Calculated properties

Crystal & Symmetry & System & Functional & Remark & Result \\
\hline
perovskite lanthanum titanium trioxide & Pnma, no. 62 & (100) face, slab thickness = 8.4 Å & DFT (r2SCAN) & - & density of states within about 0.2 eV of the Fermi level 0.511 states/eV per atom \\
Co₃La₃Sb & P6₃/m, no. 176 & (0001) face, slab thickness = 4.2 Å & DFT (PBEsol) & - & density of states within about 0.2 eV of the Fermi level 0.511 states/eV per atom; largest spin moment on one atom 0.000 μB \\
Ir₃Ru & P4/mmm, no. 123 & - & r²SCAN+SOC & - & density of states within about 0.2 eV of the Fermi level 0.888 states/eV per atom; mean Fermi velocity 6.221 10⁵ m/s \\
Al₆Ir₅ & Immm, no. 71 & (001) face, slab thickness = 19.0 Å & SOGGA & - & density of states within about 0.2 eV of the Fermi level 0.293 states/eV per atom \\
TiNb2 & I4/mmm & (001) surface, 9.6 Å film & optB88-vdW & - & density of states within about 0.2 eV of the Fermi level 1.102 states/eV per atom \\
AlMo₂ & P3̄m1, no. 164 & (101̄1) face, slab thickness = 4.4 Å & DFT (PBEsol) & - & density of states within about 0.2 eV of the Fermi level 0.911 states/eV per atom \\
gold & R3̄m, no. 166 & (0001) face, slab thickness = 4.8 Å & PBEsol+D3(BJ) & - & density of states within about 0.2 eV of the Fermi level 0.313 states/eV per atom \\
MnMoNbTa & P4mm, no. 99 & - & r²SCAN+rVV10 & - & density of states within about 0.2 eV of the Fermi level 0.685 states/eV per atom; mean Fermi velocity 4.659 10⁵ m/s \\
Mn₅VTa₄ & P4/mmm, no. 123 & - & MVS & - & density of states within about 0.2 eV of the Fermi level 0.320 states/eV per atom \\
Mo3Co3Al2 & R32 & (10-10) surface, 10.0 Å film & DFT (PBEsol) & - & density of states within about 0.2 eV of the Fermi level 0.959 states/eV per atom \\
TaSi₂C₃ & P3m1, no. 156 & (112̄0) face, slab thickness = 5.6 Å & DFT (PBEsol) & - & density of states within about 0.2 eV of the Fermi level 0.389 states/eV per atom \\
Y2CuGa & P4/mmm & (110) surface, 9.7 Å film & hybrid DFT (HSE06) & - & density of states within about 0.2 eV of the Fermi level 0.548 states/eV per atom \\
indium bismuthide & Pmmn, no. 59 & - & hybrid DFT (HSE06) & - & density of states within about 0.2 eV of the Fermi level 0.389 states/eV per atom; mean Fermi velocity 12.20 10⁵ m/s \\
Ca2Pd2Bi & C2/c & - & DFT (PBEsol) & - & density of states within about 0.2 eV of the Fermi level 0.459 states/eV per atom; shear modulus (Hill average) 23.29 GPa; Young's modulus (Hill average) 62.36 GPa; Poisson's ratio (Hill average) 0.339; longitudinal speed of sound in a polycrystal 3.614 km/s; transverse speed of sound in a polycrystal 1.784 km/s \\
Ge₅Si₄C & R3m, no. 160 & (112̄0) face, slab thickness = 5.7 Å & DFT (r2SCAN) & - & density of states within about 0.2 eV of the Fermi level 0.215 states/eV per atom \\
Ir3Pt & R-3m & (11-20) surface, 6.8 Å film & hybrid DFT (HSE06) & - & density of states within about 0.2 eV of the Fermi level 0.821 states/eV per atom \\
ZnCuHfMg & F4̄3m, no. 216 & (110) face, slab thickness = 4.5 Å & DFT (PBEsol) & - & density of states within about 0.2 eV of the Fermi level 0.599 states/eV per atom \\
Rh₃Cr & P6̄m2, no. 187 & (112̄0) face, slab thickness = 8.0 Å & DFT (PBEsol) & - & density of states within about 0.2 eV of the Fermi level 1.337 states/eV per atom \\
LaPdAg2In4 & R-3m & (10-10) surface, 6.7 Å film & AM05 & - & density of states within about 0.2 eV of the Fermi level 0.587 states/eV per atom \\
Ru₂Sc₃Mg & P4/mmm, no. 123 & (110) face, slab thickness = 6.8 Å & hybrid DFT (HSE06) & - & density of states within about 0.2 eV of the Fermi level 0.611 states/eV per atom \\
Cu2Zn3 & Fdd2 & (010) surface, 9.2 Å film & BEEF-vdW & - & density of states within about 0.2 eV of the Fermi level 0.322 states/eV per atom \\
In₂PSb & P2₁/m, no. 11 & (010) face, slab thickness = 8.3 Å & BEEF-vdW & doubtful & density of states within about 0.2 eV of the Fermi level 0.416 states/eV per atom \\
Ru₃Ti₅ & - & (110) film, about 9 Å thick, with iron in place of the outermost ruthenium & HISS & - & density of states within about 0.2 eV of the Fermi level 0.490 states/eV per atom \\
ZnLi₂Si & P6₃/mmc, no. 194 & (0001) face, slab thickness = 8.1 Å & hybrid DFT (HSE06) & - & density of states within about 0.2 eV of the Fermi level 0.077 states/eV per atom \\